compound, system, functional, remark, result
"SiCl4(ads) → SiCl3(ads) + Cl(ads) on Si-terminated PtSi(011), axes b < a < c, at an Pt precoverage of 17.7 nm⁻²", 1.58 nm² cell, RPBE//rev-vdW-DF2, "the saddle is mainly another motion than the bond's breaking; the reactant is unbound in this method, so this means little", transition-state energy relative to the adsorbed reactant 0.33 eV
the aqueous cleavage of the Si-O bond of Si(CH2OH)(OH)2-OSiH3 (a cluster model of a low-k film or a silane's monolayer) by HF2⁻, "3 further explicit waters, etchant at 1 mol/L, associative path", ωB97M-V/SMD//B3LYP-D4, this method missed its lab check, "ΔG_RC relative to isolated reactants (T = 25 °C) 10.5 kJ/mol; relative Gibbs energy of TS1 (Si-F formation, 25 °C, separated reactants taken as zero) 38.3 kJ/mol; free energy ΔG of the reaction intermediate referenced to infinitely separated reactants (adduct, 25 °C) 25.0 kJ/mol; Gibbs energy of the Si–O cleavage/H-transfer transition state TS2 at 25 °C relative to the reactants at infinite separation 41.1 kJ/mol; relative Gibbs energy of the post-reaction complex (25 °C, separated reactants as zero) 16.2 kJ/mol"
"hydroxylated monoclinic HfO2(-111), with 2.3 terminal OH, 2.3 bridging OH and 2.3 H2O per nm²", "one impact of a neutral 25 eV Ar atom, incident along the normal, aimed at a point 0.1 Å from the highest Hf atom, on a line that passes 1.78 Å from O 1.0 Å below the top and 0.10 Å from Hf 2.1 Å below the top, slab at 0 K, at the moment of the greatest force on the projectile", r2SCAN molecular dynamics, "the total energy wasn't well conserved; one trajectory, not a mean", projectile kinetic energy E_k 1.35 eV
5-layer stack of InSe in AbbA BccB CaaC BccB AbbA stacking, "sites lettered from the bottom, anions in capitals", optB86b-vdW, not checked against measurements; sensitive to the choice of valence shells, "interlayer gap d between layers 1 and 2 from the bottom, measured between facing atomic planes 3.010 angstrom; interlayer gap d between layers 2 and 3 from the bottom, measured between facing atomic planes 3.007 angstrom; interlayer gap d between layers 3 and 4 from the bottom, measured between facing atomic planes 3.007 angstrom; interlayer gap d between layers 4 and 5 from the bottom, measured between facing atomic planes 3.010 angstrom"
amorphous 3:1:1 indium-gallium-zinc oxide, "In atom (bonded to 5 O; 3.00 Å from the defect) at interstitial H (charge -1; as a hydroxyl; nearest metals Zn at 2.4 Å, Zn at 2.7 Å, In at 2.7 Å, In at 2.9 Å and In at 2.9 Å)", r²SCAN, "not checked against measurements; a learned potential made the glass; metals trap two of the electrons, and in HSE06 such forms are almost never as stable as charge +1; includes a lasting rearrangement of the glass; without the cell's charged background, about 0.2 eV higher per unit of positive charge; with the core hole its sign may differ", "initial-state In 1s core-level shift (CLS) from the mean In binding energy in the defect-free film 0.00 eV; In 1s binding energy shift without final-state effects, relative to the same atom in the absence of the defect 0.10 eV"
near-interface As dangling bond with two As-Ga back bonds in Al2O3/As-terminated GaAs(001), "0.7 Å into the GaAs from interface 1, the upper As-terminated (001) face of GaAs against Al2O3, total charge 0, reaction: among the atoms of As-H + HF, a step that breaks As-H and F-H and forms As-As and H-H", HISS, "one path at one site in one model; the start was held apart, and is no minimum; not checked against measurements", reaction energy ΔE_r (E_FS − E_IS) -1.41 eV
"fluorinated monoclinic HfO2(-111), with 18.3 F per nm²", "reaction Hf* + 4 F* + H2(g) → Hf vacancy + HfHF3(g) + HF(g) at a top Hf atom (originally bonded to 6 F; already out on the surface, 6.3 Å from its lattice site), in a rebuilt form of the surface, 1.31 nm² cell", RPBE//r2SCAN+rVV10, "r2SCAN+rVV10 missed its lab check on which materials etch; the surface has many rebuilt forms, and lower ones may exist; the surface is metastable, as it has a lower form", "overall reaction energy, normalized per atom removed 2.89 eV"
AlH(CH3)2 adsorbed on Al/Sc-terminated Al3Sc(111) precovered with 2.5 Me-amd per nm², "2.03 nm² cell, Me-amd: N,N'-dimethylacetamidinate", r2SCAN+rVV10//rev-vdW-DF2, the same calculation in rev-vdW-DF2 missed its lab check on clean surfaces; an adsorbed state may be short-lived; the clean surface's cell may differ in width, adsorption energy penalty vs. the clean surface (positive = weaker binding) -0.09 eV
"NH2/NH-terminated β-Si3N4(0001) (6.0 NH2 nm⁻², 6.0 NH nm⁻²)", "band of the wag of NH2 bonded to Hf and Si (the 2nd highest in wavenumber of 3 such; one mode per cell) at the reacting site before the step N-H* + N-HfCl3* → (N)2HfCl2* + HCl (earlier: HfCl4 binds at N-H and loses Cl as HCl), 1.5 nm² cell", rev-vdW-DF2, such values missed their lab check in r2SCAN+rVV10, ω_harm 889 cm^-1
atomic H on the N-terminated ε-TaN(10-11) surface, "1.2 H atoms/nm², most stable site", BEEF-vdW on rescaled rev-vdW-DF2 geometries, the same calculation in rev-vdW-DF2 missed its lab check on pure metals, adsorption energy per H atom with respect to H2 gas (negative when exothermic) -0.83 eV
"hydroxylated anatase TiO2(001), with 4.7 terminal OH per nm²", "Ti atom (in C9H24N3Ti; bonded to 3 N, and to O of the surface) of the adsorbed product of the step O-H* + Ti(NEtMe)4 → O-Ti(NEtMe)3* + HNEtMe, coverage 0.78 per nm²", PBEsol ΔSCF on r2SCAN+rVV10 geometries, "its lab check passed, but had no case like this; the real surface's full reconstruction is left out; its calibration, in a metal, may not carry over; the product may have lower forms; less sure for a transition metal in a compound", "Ti 2p3/2 BE (vs. E_vac of the adsorbate-free surface, one-point calibration to experiment) 460.60 eV"
"GaAs:Sn (F-43m, [Sn] = 1.4×10²¹ cm⁻³, 6.25% of the As sublattice)", "periodic array of neutral dopants, at the undoped r2SCAN lattice, no spin-orbit coupling", TASK on r2SCAN geometries, the same calculation in HSE06 missed its lab check, "computed carrier-induced bandgap shift at matched hole density (undoped host, uniform neutralising background) 0.013 eV; absorption-edge blueshift for the pristine host with as many holes and a uniform compensating background 0.648 eV; optical mass of the pristine host at the same hole density with compensating jellium 0.429 m_0; bare plasma frequency ω_p of the pristine host at equal hole density in a uniform neutralising background 2.10 eV"